At the r²SCAN+rVV10 level, KOsH₂Br₈ in P1̄ shows a ⟨μ_spin(Os)⟩ including induced moments of 3 μ_B.

According to r2SCAN, TbCo₃B₂ in P6/mmm (remark: With all its spins parallel, the crystal lies 17 meV per spin above this order in r2SCAN, which is far less than in the model. So its spins don't follow the model, and none of these values can be relied on) has a ⟨μ_spin(Co)⟩ including induced moments of 0.42 μ_B.